{"formula": "W2TaVC2", "sg": "Cm, #8", "xc": "PET-OMat-S (machine-learned potential)", "bulk modulus [GPa]": 255}
{"formula": "NbV3C4", "sg": "Pmmm, #47", "xc": "MACE-MPA-0 (machine-learned potential)", "bulk modulus [GPa]": 321}
{"formula": "MgHgSn2As4", "sg": "I-4, #82", "xc": "PET-OMat-S (machine-learned potential)", "bulk modulus [GPa]": 45}
{"formula": "ordered Ca0.5Sr2.5As2", "sg": "P-3m1, #164", "xc": "PET-MAD-S 1.6 (machine-learned potential)", "bulk modulus [GPa]": 33}
{"formula": "Ag2CaPbBr6", "sg": "R3, #146", "xc": "PET-OMAD-S (machine-learned potential)", "bulk modulus [GPa]": 32}
{"formula": "Pb2CdSn3S6", "sg": "C2/m", "xc": "DFT-PBEsol", "bulk modulus [GPa]": 53}
{"formula": "CdAlNO", "sg": "Pmc21", "xc": "DFT-PBEsol", "bulk modulus [GPa]": 148}
{"formula": "PtPdAg4", "sg": "Pmmm, #47", "xc": "SevenNet-0 (machine-learned potential)", "bulk modulus [GPa]": 114}